DFT results

We ran MACE-MPA-0 (machine-learned potential) on barium aluminum niobate (Ba2AlNbO6) (Fm-3m) (uniaxial [111] strain of +3%) and found that its volume per atom is 13.3 Å3/atom.
When Ag2NiO2 (R-3m) is calculated with r2SCAN, the formation enthalpy is -0.60 eV per atom.
We ran WC on KNa2P (Pmmn) (+0.75% isotropic strain within the (001) plane) (remark: without LO-TO splitting) and found that its maximum zone-center phonon frequency (no LO-TO splitting) is 228 1/cm.
When ordered HgS0.6Te0.4 (Imm2) is calculated with r2SCAN, the volume per atom is 29.4 Å3/atom.
When InGaBP3 (P63mc) (-2% isotropic strain within the (0001) plane) is calculated with PET-OMAD-S (machine-learned potential), the volume per atom is 18.1 Å3/atom.
We ran SevenNet-0 (machine-learned potential) on AgRu7 (P4/mmm) and found that its formation enthalpy is 0.17 eV per atom.
We ran PBEsol on stannic sulfide (SnS2) (Pbcn) and found that its volume per atom is 22.1 Å3/atom.
When 2H-carborundum (P63mc) (+0.75% isotropic strain within the (11-20) plane) is calculated with PET-OMAD-S (machine-learned potential), the strain energy is 1.894 meV atom⁻¹ and the average in-plane stress (tensile positive) is 3.883 GPa.
When NaBa4CuC2O10 (I-42m) (under 3 GPa) is calculated with r2SCAN (remark: without LO-TO splitting), the maximum zone-center phonon frequency (no LO-TO splitting) is 1460 1/cm.
When Zr2P2TeSe (Imm2) is calculated with PET-OMat-S (machine-learned potential) (remark: without LO-TO splitting), the maximum zone-center phonon frequency (no LO-TO splitting) is 296 1/cm.
When CsKTe (F-43m) is calculated with PBEsol (remark: doubtful), the mh* (harmonic average over directions) is 1.943 mₑ.
When Nb4Pt (C2/m) is calculated with MACE-MPA-0 (machine-learned potential), the volume per atom is 17.6 Å3/atom.
When Cd3ZnSe3Te (Cm) (at 1.5 GPa) is calculated with PET-OMAD-S (machine-learned potential), the volume per atom is 27.3 Å3/atom.
We ran r2SCAN on Ba2OTe (P4/nmm) (strained +1.5% in shear between [001] and [100]) and found that its strain energy is 0.256 meV atom⁻¹ and its σ_shear is 0.169 GPa.
When Sr3CaS4 (Pm-3m) is calculated with PBEsol, the min. optical phonon freq. at Γ (imag. as negative) is 85.27 1/cm, the average ε∞ is 4.940, the orientationally averaged refractive index in the long-wavelength limit is 2.223 and the signed birefringence (nε − nω) is 0.000.
When BaLuO6I (P312) is calculated with BLYP, the GH is 29.94 GPa, the VRH-averaged elastic modulus E is 78.51 GPa, the elastic stiffness coefficient c11 is 146.8 GPa, the elastic stiffness coefficient c12 is 76.84 GPa and the elastic stiffness coefficient c13 is 40.81 GPa.